First-principles data

We ran B3LYP-D4/C-PCM on the seventh intermediate in the aqueous cleavage of the Si-N bond of Si(NH2)2F-NHSiH3 (a cluster model of silicon nitride) by water (helped by H3PO4) (3 further explicit waters, etchant at 1 mol/L, associative path; at this point: adduct) and found that its d(Si–N) for the bond to the leaving group is 1.968 Å.

We ran B3LYP-D4/C-PCM on the third transition state in the aqueous cleavage of the Si-N bond of Si(NHSiH3)2F-NHSiH3 (a cluster model of silicon nitride) by water (helped by F⁻) (3 further explicit waters, etchant at 1 mol/L, associative path; at this point: Si-N breaks) and found that its d(Si–N) for the bond to the leaving group is 2.498 Å and its imag. freq. (abs. value) is 111 cm⁻¹.

When the third transition state in the aqueous cleavage of the Si-N bond of Si(NH2)2F-N(SiH3)2 (a cluster model of silicon nitride) by H3PO4 (3 further explicit waters, etchant at 1 mol/L, associative path; at this point: Si-O forms) is calculated with B3LYP-D4/C-PCM, the d(Si–N) for the bond to the leaving group is 1.727 Å, the imag. freq. (abs. value) is 64 cm⁻¹, the bond-forming Si–O distance is 3.141 Å and the ∠(incoming group···central atom–leaving group) is 169 deg.

We ran B3LYP-D4/C-PCM on the first transition state in the aqueous cleavage of the Si-N bond of Si(NH2)3-NH2 (a cluster model of silicon nitride) by H2PO4⁻ (3 further explicit waters, etchant at 1 mol/L, associative path; at this point: Si-O forms) and found that its d(Si–N) for the bond to the leaving group is 1.703 Å, its imag. freq. (abs. value) is 119 cm⁻¹, its bond-forming Si–O distance is 2.267 Å and its ∠(incoming group···central atom–leaving group) is 80 deg.

When the third intermediate in the aqueous cleavage of the Si-N bond of SiF3-NHSi(OH)3 (a cluster model of silicon nitride) by HF2⁻ (3 further explicit waters, etchant at 1 mol/L, associative path; at this point: adduct) is calculated with B3LYP-D4/C-PCM, the d(Si–N) for the bond to the leaving group is 1.972 Å, the interatomic distance between Si and O in the new bond is 1.863 Å and the entering group–reaction centre–leaving group bond angle is 89 deg.

We ran PBE0-D3(BJ) on gaseous Si(NHtBu)4 and found that its d(Si-N), centre to ligand is 1.717 Å, its q(Si) of the central atom, IAO is 1.48 e and its QTAIM atomic charge q(Si) at the central atom is 3.17 e.

We ran ωB97X-D3(BJ) on the gas-phase ligand exchange SiH3N(CH3)2 + Zn(C2H5)2 → SiH3CH2CH3 + Zn(N(CH3)2)(C2H5) and found that its reacting Si-N bond length in reactant 1 is 1.72 Å, its MBO(Si–N) for the reacting bond in the first reactant is 1.11, its Si partial charge in the first reactant (Hirshfeld scheme) is 0.34 e, its separation between the Zn and C atoms of the second reactant's reacting bond is 1.96 Å, its Mayer bond order of the reacting Zn-C bond in the second reactant is 0.97 and its Hirshfeld charge at the Zn center of the second reactant is 0.48 e.

We ran B3LYP-D4/C-PCM on the third intermediate in the aqueous cleavage of the Si-N bond of Si(OSiH3)(NH2)2-NHSiH3 (a cluster model of silicon oxynitride) by H3PO4 (3 further explicit waters, etchant at 1 mol/L, associative path; at this point: adduct) and found that its d(Si–N) for the bond to the leaving group is 1.759 Å.

When Si(OSiH3)2(NH2)-NHSiH3 in water (reactant, before attack at the bond written as a dash) is calculated with B3LYP-D4/C-PCM, the d(Si–N) for the bond to the leaving group is 1.706 Å.

When the first saddle point on the pathway for aqueous-phase Si–N cleavage by H3PO4 in a Si(OH)3–N(SiH3)2 cluster representing silicon nitride (3 further explicit waters, etchant at 1 mol/L, associative path; at this point: Si-O forms) is calculated with B3LYP-D4/C-PCM, the d(Si–N) for the bond to the leaving group is 1.876 Å, the imag. freq. (abs. value) is 106 cm⁻¹, the bond-forming Si–O distance is 2.432 Å and the ∠(incoming group···central atom–leaving group) is 175 deg.

When the intermediate in the aqueous cleavage of the Si-N bond of SiH3-NHSiH3 (a cluster model of hydrogen-rich nitride or polysilazane) by HF2⁻ (3 further explicit waters, etchant at 1 mol/L, associative path; at this point: adduct) is calculated with B3LYP-D4/C-PCM, the d(Si–N) for the bond to the leaving group is 2.142 Å, the interatomic distance between Si and F in the new bond is 1.716 Å and the entering group–reaction centre–leaving group bond angle is 179 deg.

We ran B3LYP-D4/C-PCM on the first intermediate in the aqueous cleavage of the Si-N bond of Si(NH2)2(OH)-NHSiH3 (a cluster model of silicon nitride) by F⁻ with NH4⁺ (3 further explicit waters, etchant at 1 mol/L, its parts already together, associative path; at this point: adduct) and found that its d(Si–N) for the bond to the leaving group is 1.749 Å, its interatomic distance between Si and F in the new bond is 1.811 Å and its entering group–reaction centre–leaving group bond angle is 87 deg.

When the third intermediate in the aqueous cleavage of the Si-N bond of Si(NH2)2F-NHSiH3 (a cluster model of silicon nitride) by acid hydrolysis with H3O⁺ (4 further explicit waters, etchant at 1 mol/L, associative path; at this point: adduct) is calculated with B3LYP-D4/C-PCM, the d(Si–N) for the bond to the leaving group is 1.967 Å, the interatomic distance between Si and O in the new bond is 1.649 Å and the entering group–reaction centre–leaving group bond angle is 87 deg.

When the first transition state in the aqueous cleavage of the Si-N bond of Si(NH2)3-NH2 (a cluster model of silicon nitride) by acid hydrolysis with H3O⁺ (3 further explicit waters, etchant at 1 mol/L, associative path; at this point: Si-O forms) is calculated with B3LYP-D4/C-PCM, the d(Si–N) for the bond to the leaving group is 1.906 Å, the imag. freq. (abs. value) is 110 cm⁻¹, the bond-forming Si–O distance is 2.403 Å and the ∠(incoming group···central atom–leaving group) is 171 deg.

When SiF3-NHSi(OH)3 in water (reactant, before attack at the bond written as a dash) is calculated with B3LYP-D4/C-PCM, the d(Si–N) for the bond to the leaving group is 1.672 Å.

We ran B3LYP-D4/C-PCM on the fifth transition state in the aqueous cleavage of the Si-N bond of SiF3-NHSiH3 (a cluster model of silicon nitride) by water (helped by H3PO4) (3 further explicit waters, etchant at 1 mol/L, associative path; at this point: Si-O breaks) and found that its d(Si–N) for the bond to the leaving group is 1.883 Å and its imag. freq. (abs. value) is 47 cm⁻¹.

We ran B3LYP-D4/C-PCM on the fourth transition state in the aqueous cleavage of the Si-N bond of SiF3-N(SiH3)2 (a cluster model of silicon nitride) by NH2OH (by its O) (3 further explicit waters, etchant at 1 mol/L, associative path; at this point: Si-N breaks) and found that its d(Si–N) for the bond to the leaving group is 2.602 Å and its imag. freq. (abs. value) is 106 cm⁻¹.

When the transition state in the aqueous cleavage of the Si-N bond of Si(OH)3-NHBH2 (a cluster model of SiBN) by H3PO4 (3 further explicit waters, etchant at 1 mol/L, direct path with no adduct; at this point: Si-O forms and Si-N breaks) is calculated with B3LYP-D4/C-PCM, the d(Si–N) for the bond to the leaving group is 1.893 Å, the imag. freq. (abs. value) is 111 cm⁻¹, the bond-forming Si–O distance is 2.426 Å and the ∠(incoming group···central atom–leaving group) is 172 deg.

When the third transition state in the aqueous cleavage of the Si-N bond of Si(CH3)(NH2)2-NHSiH3 (a cluster model of SiCN) by F⁻ (3 further explicit waters, etchant at 1 mol/L, associative path; at this point: Si-N breaks) is calculated with B3LYP-D4/C-PCM, the d(Si–N) for the bond to the leaving group is 2.513 Å and the imag. freq. (abs. value) is 105 cm⁻¹.

We ran B3LYP-D4/C-PCM on the second transition state in the aqueous cleavage of the Si-N bond of Si(NH2)3-NH2 (a cluster model of silicon nitride) by F⁻ with NH4⁺ (3 further explicit waters, etchant at 1 mol/L, its parts already together, associative path; at this point: Si-N breaks) and found that its d(Si–N) for the bond to the leaving group is 2.791 Å and its imag. freq. (abs. value) is 79 cm⁻¹.

When the first transition state in the aqueous cleavage of the Si-N bond of SiF3-N(SiH3)2 (a cluster model of silicon nitride) by HF with HCl (3 further explicit waters, etchant at 1 mol/L, its parts already together, associative path; at this point: Si-F forms) is calculated with B3LYP-D4/C-PCM, the d(Si–N) for the bond to the leaving group is 1.686 Å, the imag. freq. (abs. value) is 121 cm⁻¹, the bond-forming Si–F distance is 2.380 Å and the ∠(incoming group···central atom–leaving group) is 82 deg.

When the first transition state in the aqueous cleavage of the Si-N bond of SiF-NH at a corner of the cage Si4(NH)6, whose other corners bear H (a cluster model of silicon nitride) by H3PO4 (3 further explicit waters, etchant at 1 mol/L, associative path; at this point: Si-O forms) is calculated with B3LYP-D4/C-PCM, the d(Si–N) for the bond to the leaving group is 1.700 Å, the imag. freq. (abs. value) is 58 cm⁻¹, the bond-forming Si–O distance is 2.609 Å and the ∠(incoming group···central atom–leaving group) is 83 deg.

When the first transition state in the aqueous cleavage of the Si-N bond of Si(NHSiH3)(OSiH3)(OH)-NHSiH3 (a cluster model of silicon oxynitride) by acid hydrolysis with H3O⁺ (3 further explicit waters, etchant at 1 mol/L, associative path; at this point: Si-O forms) is calculated with B3LYP-D4/C-PCM, the d(Si–N) for the bond to the leaving group is 1.894 Å, the imag. freq. (abs. value) is 115 cm⁻¹, the bond-forming Si–O distance is 2.427 Å and the ∠(incoming group···central atom–leaving group) is 175 deg.

We ran ωB97X-D3(BJ) on the transition state of the gas-phase reaction Si(CH3)3(NHSi(CH3)3) + cyclo[OSiH2OSiH2] → Si(CH3)3(NHSiH2OSiH2OSi(CH3)3) (singlet path; second reactant: a molecular model of a siloxane ring of two Si; surface modeled: silica) and found that its Si-N distance (breaking bond) is 1.91 Å, its Si–N Mayer BO (bond being broken) is 0.70, its Si-O distance (breaking bond) is 2.11 Å, its Si–O Mayer BO (bond being broken) is 0.41, its r(Si–O) for the bond being formed is 2.05 Å and its Mayer's bond order for the nascent silicon-oxygen bond is 0.46.